First-principles data

Compound & Symmetry & System & Theory & Result \\
\hline
PrCuCd (10$\bar{1}$0) surface & No. 189 & outermost layer a half layer of Cd, subsurface Cu and, on the other side, outermost layer a half layer of Cd, subsurface PrCuCd & r2SCAN & mean E$_{surf}$ 1.11 J m⁻²; mean direction-averaged surface stress (tensile positive) 0.7 N/m \\
Cr3GaC & Pm-3m & (110) surface, ending in CrGaC over 2 Cr and, on the other side, ending in 2 Cr over CrGaC & r2SCAN & mean E$_{surf}$ 2.22 J m⁻²; mean direction-averaged surface stress (tensile positive) 0.1 N/m \\
Sr3InO & Pm-3m & (110) surface, ending in 0.5 Sr (out of 2 Sr) over SrInO and, on the other side, ending in 1.5 Sr (out of 2 Sr) over SrInO & r2SCAN+rVV10 & mean E$_{surf}$ 0.91 J m⁻²; mean direction-averaged surface stress (tensile positive) 0.1 N/m \\
Sr$_5$Sn$_3$ (101) surface & No. 140 & outermost layer Sr, subsurface Sr and Sn and, on the other side, outermost layer Sr, subsurface Sn & r2SCAN & mean E$_{surf}$ 0.66 J m⁻²; mean direction-averaged surface stress (tensile positive) 0.4 N/m \\
ScZr$_2$Ru$_3$ (001) surface & No. 123 & outermost layer Sc, subsurface Ru and, on the other side, outermost layer Ru, subsurface Zr & r2SCAN & mean E$_{surf}$ 2.37 J m⁻²; mean direction-averaged surface stress (tensile positive) 0.7 N/m \\
LaMgPdGe$_2$ (103) surface & No. 119 & outermost layer a half layer of Mg, subsurface Ge and, on the other side, outermost layer a half layer of Mg, subsurface Pd & r2SCAN & mean E$_{surf}$ 1.12 J m⁻²; mean direction-averaged surface stress (tensile positive) 1.2 N/m \\
La$_4$Os$_6$O$_{19}$ (110) surface & No. 197 & outermost layer O, subsurface La$_2$O$_3$ and, on the other side, outermost layer Os, subsurface O & r2SCAN & mean E$_{surf}$ 1.38 J m⁻²; mean direction-averaged surface stress (tensile positive) 0.7 N/m \\
FeSi$_4$P$_4$ (001) surface & No. 1 & outermost layer a half layer of Si, subsurface P, Si and P and, on the other side, outermost layer a half layer of Si, subsurface P and Si & r2SCAN & mean E$_{surf}$ 1.55 J m⁻²; mean direction-averaged surface stress (tensile positive) 2.3 N/m \\
SrMnRuAs2 & I-4m2 & (103) surface, ending in half a plane of Mn over Ru and, on the other side, ending in half a plane of Mn over As & r2SCAN & mean E$_{surf}$ 0.89 J m⁻²; mean direction-averaged surface stress (tensile positive) 0.9 N/m \\
TiCrP & P-62m & (0001) surface, ending in Cr3P2 over Ti3P and, on the other side, ending in Ti3P over Cr3P2 & r2SCAN & mean E$_{surf}$ 2.14 J m⁻²; mean direction-averaged surface stress (tensile positive) 2.0 N/m \\
ordered Mg$_{0.5}$Zn$_{0.5}$Se (100) surface & No. 115 & outermost layer MgSe, subsurface ZnSe and, on the other side, outermost layer ZnSe, subsurface MgSe & r2SCAN+rVV10 & mean E$_{surf}$ 0.58 J m⁻²; mean direction-averaged surface stress (tensile positive) 0.3 N/m \\
Hf3TiSi4 & Pm & (100) surface, ending in TiSi over Si and, on the other side, ending in HfSi over HfSi and Hf & r2SCAN & mean E$_{surf}$ 1.94 J m⁻²; mean direction-averaged surface stress (tensile positive) 1.0 N/m \\
CdZnTeSe & R3m & (01-18) surface, ending in ZnTe over CdSe and, on the other side, ending in CdSe over ZnTe & r2SCAN+rVV10 & mean E$_{surf}$ 0.46 J m⁻²; mean direction-averaged surface stress (tensile positive) 0.3 N/m \\
ZrFe$_6$Ge$_6$ (10$\bar{1}$0) surface & No. 191 & outermost layer 2 Ge, subsurface 4 Fe and, on the other side, outermost layer ZrFe$_2$Ge$_2$, subsurface 2 Ge & r2SCAN & mean E$_{surf}$ 1.49 J m⁻²; mean direction-averaged surface stress (tensile positive) 1.4 N/m \\
YMgZn & P-62m & (11-20) surface, ending in half a plane of Mg over 2 Mg and, on the other side, ending in half a plane of Mg over 2 Y & r2SCAN & mean E$_{surf}$ 1.22 J m⁻²; mean direction-averaged surface stress (tensile positive) 0.9 N/m \\
Sc3RuZn2 & P4/mmm & (001) surface, ending in Zn over Sc and Zn and, on the other side, ending in Sc over Ru & r2SCAN & mean E$_{surf}$ 1.36 J m⁻²; mean direction-averaged surface stress (tensile positive) 1.9 N/m \\
cubic zirconium oxysulfide (111) surface & - & outermost layer 3 S, subsurface 3 Zr and, on the other side, outermost layer 3 O, subsurface Zr & r2SCAN & mean E$_{surf}$ 0.85 J m⁻²; mean direction-averaged surface stress (tensile positive) 2.8 N/m \\
Cu$_2$GaBSe$_4$ (110) surface & No. 82 & outermost layer Se, subsurface CuGa and, on the other side, outermost layer CuBSe$_2$, subsurface Se & r2SCAN & mean E$_{surf}$ 0.37 J m⁻²; offset of the empty surface band minimum below the bulk CBM 0.25 eV; mean direction-averaged surface stress (tensile positive) 0.8 N/m \\
(3 1 1) CdNi₄Nd surface & F-43m, cubic & outermost layer Ni, subsurface Nd and, on the other side, outermost layer Cd, subsurface 3 Ni & r2SCAN & mean E$_{surf}$ 1.63 J m⁻²; mean direction-averaged surface stress (tensile positive) 1.9 N/m \\
SrLaCoO$_4$ (103) surface & No. 107 & outermost layer O, subsurface 0.5 O (out of 2 O) and La and, on the other side, outermost layer 1.5 O (out of 2 O), subsurface Sr & r2SCAN+U & mean E$_{surf}$ 1.67 J m⁻²; mean direction-averaged surface stress (tensile positive) -0.6 N/m \\
Cu2ZnSnTe3Se & Cm & (010) surface, ending in half a plane of CuTe over CuTe and, on the other side, ending in half a plane of CuTe over ZnSnTeSe & r2SCAN+rVV10 & mean E$_{surf}$ 0.61 J m⁻²; mean direction-averaged surface stress (tensile positive) 0.6 N/m \\
Th3P4-type La$_3$Te$_4$ (110) surface & - & outermost layer a half layer of La, subsurface Te & r2SCAN+rVV10 & mean E$_{surf}$ 0.76 J m⁻²; mean direction-averaged surface stress (tensile positive) 0.0 N/m \\
orthorhombic perovskite CaVO$_3$ (010) surface & - & outermost layer O, subsurface V and, on the other side, outermost layer CaO, subsurface O & r2SCAN & mean E$_{surf}$ 1.26 J m⁻²; mean direction-averaged surface stress (tensile positive) 1.3 N/m \\
Fe2Se3S & Pm & (001) surface, ending in Se over Fe and Se and, on the other side, ending in Se over Fe and S & r2SCAN & mean E$_{surf}$ 1.12 J m⁻²; offset of the empty surface band minimum below the bulk CBM 0.72 eV; mean direction-averaged surface stress (tensile positive) 1.1 N/m \\
HgGeTe (0001) surface & No. 156 & outermost layer a half layer of Hg, subsurface Ge and, on the other side, outermost layer a half layer of Hg, subsurface Te & r2SCAN+rVV10 & mean E$_{surf}$ 0.47 J m⁻²; mean direction-averaged surface stress (tensile positive) 0.7 N/m \\
Zn$_3$Mn$_3$O$_8$ (11$\bar{1}$) surface & No. 12 & outermost layer Mn$_2$O$_4$, subsurface Zn and, on the other side, outermost layer Zn, subsurface 2 O & r2SCAN & mean E$_{surf}$ 1.00 J m⁻²; mean direction-averaged surface stress (tensile positive) 1.9 N/m \\
ordered Sn$_{0.75}$Ge$_{0.25}$Te (001) surface & No. 123 & outermost layer GeTe, subsurface SnTe and, on the other side, outermost layer SnTe, subsurface SnTe and SnTe & r2SCAN+rVV10 & mean E$_{surf}$ 0.36 J m⁻²; mean direction-averaged surface stress (tensile positive) -0.3 N/m \\
Heusler Pd$_2$TiSn (111) surface & - & outermost layer Ti, subsurface Pd and, on the other side, outermost layer Pd, subsurface Sn & r2SCAN & mean E$_{surf}$ 1.48 J m⁻²; mean direction-averaged surface stress (tensile positive) 1.3 N/m \\
Cd2OS & Cm & (30-1) surface, ending in OS (out of CdO2S2) over 2 Cd and, on the other side, ending in CdOS (out of CdO2S2) over Cd & r2SCAN & mean E$_{surf}$ 0.64 J m⁻²; energy of occupied surface states above the valence band maximum 0.64 eV; mean direction-averaged surface stress (tensile positive) 0.4 N/m \\
YRu$_2$Ge$_2$ (001) surface & No. 139 & outermost layer Ge, subsurface 2 Ru and, on the other side, outermost layer Y, subsurface Ge & r2SCAN & mean E$_{surf}$ 1.37 J m⁻²; mean direction-averaged surface stress (tensile positive) 0.4 N/m \\
TbCoC$_2$ (111) surface & No. 38 & outermost layer C, subsurface C and Tb and, on the other side, outermost layer Co, subsurface Tb & r2SCAN & mean E$_{surf}$ 1.66 J m⁻²; mean direction-averaged surface stress (tensile positive) 0.1 N/m \\
Ti$_3$Rh$_2$Pt (010) surface & No. 65 & outermost layer TiRh, subsurface TiRh and, on the other side, outermost layer TiPt, subsurface TiRh & r2SCAN & mean E$_{surf}$ 2.25 J m⁻²; mean direction-averaged surface stress (tensile positive) 4.4 N/m \\